DFT results

At the hybrid DFT (HSE06) level, hexagonal ZrNi6P4 [P-6m2, hexagonal] shows a calculated bandgap of 0.00 eV.